Computed values

cubic WN (Pm-3m), point defect Fe_N by r²SCAN (remark: not checked against measurements) => solution energy (against bulk Fe and N2) 2.53 eV
ZrHfO4 (Pc), C_O–Mg_Hf complex, polar orthorhombic phase, Hf and Zr in alternate (001) planes, charge -1, at a 3-fold site of O, C1 symmetry, local vibrational mode: the only one, mainly a stretch of O-C by RPBE at r2SCAN's lattice (remark: its lab check passed, but had no case like this) => harmonic wavenumber 993 cm-1
Hf_Si in TiSi(210) (Si/Ti-terminated, site depth 3.4 Å), unit-cell axes b < c < a by BEEF-vdW on rescaled rev-vdW-DF2 geometries (remark: the same calculation in rev-vdW-DF2 missed its lab check on pure metals) => substitution energy (Hf taken from solid Hf, Si returned to solid Si) 3.71 eV, segregation energy (from the like site 5.0 Å deep, negative if this site is favored) 0.22 eV
atomic I adsorbed on Al-terminated D023-ZrAl3(110) by rev-vdW-DF2 => shortest bond from adsorbate I to surface Al 2.76 Å
CH3CHCH2 on the Si-terminated IrSi(011) surface (axes b < a < c) with a precoverage of 15.3 Si per nm², 1.57 nm² of surface per periodic cell by rev-vdW-DF2 (remark: this method missed its lab check on clean surfaces; the surface itself rearranges; the layer is metastable) => adsorption energy (negative if bound) -1.79 eV, change in adsorption energy from the clean surface (positive if weaker) -0.63 eV
the aqueous equilibrium [Au(NH2OH)(H2O)]⁺ + NH2OH ⇌ [Au(NH2OH)2]⁺ + H2O, ligand, in any protonation state: hydroxylamine by DLPNO-CCSD(T)/CBS//B3LYP-D4 plus ωB97M-V/SMD solvation with no outer waters (remark: the same calculation in ωB97M-V/SMD missed its lab check; the method's mean absolute error on like measurements is 9.5 log units) => log10 of the binding constant at 25 °C 10.0
amorphous indium gallium zinc oxide with an atomic ratio of In:Ga:Zn = 1:4:1, In atom (bonded to 6 O at 2.10 to 2.50 Å), pristine structure from quench run 8 by r²SCAN (remark: such values missed their lab check, which had only other elements; a learned potential made the glass) => quadrupole coupling C_Q of ¹¹⁵In -187 MHz, field-gradient asymmetry η 0.43
the reaction CHCCHC* → 2 CHC* on Rh(100) by r2SCAN+rVV10//rev-vdW-DF2 (remark: not checked against measurements) => reaction energy (each species adsorbed separately) -0.35 eV
MoF6(a) → MoF5(a) + F(a) on Si-terminated Mo3Si(110) predosed to a coverage of 5.2 I atoms/nm², 1.35 nm² of surface per periodic cell by rev-vdW-DF2 (remark: this method missed its lab check on clean surfaces' barriers) => activation barrier from the adsorbed reactant 0.41 eV
the reaction Ti(N(CH3)2)3(Cp)* + H* → Ti(N(CH3)2)2(Cp)* + HN(CH3)2* on Si/Ti-terminated C54-TiSi2(131) (axes a < b < c) by harmonic transition-state theory on rev-vdW-DF2 (remark: this method missed its lab check on barriers; an adsorbate's ring lies on the surface, and has nearly left its metal; only an estimate, as no saddle converged) => log10 of the forward rate constant in s⁻¹ (200 °C, per site at unit coverages) 2.5, log10 of the forward rate constant in s⁻¹ (300 °C, per site at unit coverages) 4.3, log10 of the forward rate constant in s⁻¹ (400 °C, per site at unit coverages) 5.5
NH3* + I* → NH2* + HI* on Mo(321) (6.3 I/nm² precoverage), 1.11 nm² of surface per periodic cell by rev-vdW-DF2 (remark: this method missed its lab check on clean surfaces' barriers; an adsorbed state may be short-lived) => reverse activation barrier from the separately adsorbed products 0.78 eV
the gas-phase ligand exchange SiH(N(CH3)2)3 + AlCl3 → SiCl(N(CH3)2)3 + AlHCl2 by transition-state theory with Eckart tunneling on r2SCAN-D4//ωB97X-D3(BJ) (remark: not checked against measurements; the pair may be trapped as a complex) => log10 of the rate constant in cm³ molecule⁻¹ s⁻¹ (100 °C, high-pressure limit) -18.2, log10 of the rate constant in cm³ molecule⁻¹ s⁻¹ (200 °C, high-pressure limit) -17.7, log10 of the rate constant in cm³ molecule⁻¹ s⁻¹ (300 °C, high-pressure limit) -17.4, log10 of the rate constant in cm³ molecule⁻¹ s⁻¹ (400 °C, high-pressure limit) -17.1
the gas-phase dissociation CoCp(NMe3) → Co(NMe3) + Cp by PBE0-D3(BJ)//ωB97X-D3(BJ) (remark: not checked against measurements) => bond dissociation energy at 0 K 3.37 eV
amorphous In-Ga-Zn oxide (In:Ga:Zn = 2:1:3), Ga atom (bonded to 4 O; 3.29 Å from the defect) at interstitial H (charge -1; as a hydroxyl; nearest metals Zn at 2.4 Å, Ga at 2.4 Å, Zn at 2.4 Å, Zn at 2.7 Å and Ga at 3.1 Å) by HSE06 on r2SCAN geometries (remark: such values missed their lab check; a learned potential made the glass; it may ionize in a larger cell; metals trap two of the electrons, and in HSE06 such forms are almost never as stable as charge +1; the sign means little, as η is near 1) => quadrupole coupling C_Q of ⁷¹Ga 7.9 MHz
zincblende BN, point defect V_N, N↑ − N↓ equivalent to 1 μB at q = 0 and 0 μB at q = -1 by HISS (remark: this method missed its lab check) => transition level above valence band (0/-1) 5.22 eV, transition level below conduction band (0/-1) 1.43 eV
Si(CH3)F2–OSiH3 + OH⁻(aq) (Si–O cleavage, low-k SiCOH cluster model), 3 additional explicit H₂O, etchant at 1 mol L⁻¹, associative reaction path by ωB97M-V/SMD//B3LYP-D4 (remark: this method missed its lab check) => electronic energy of the reactant complex relative to the separated reactants -24.0 kJ/mol, electronic energy of the first transition state relative to the separated reactants (Si-O forms and H transfer) -18.3 kJ/mol, electronic energy of the intermediate relative to the separated reactants (adduct) -109.1 kJ/mol, electronic energy of the second transition state relative to the separated reactants (Si-O breaks) -56.4 kJ/mol, electronic energy of the product complex relative to the separated reactants -87.2 kJ/mol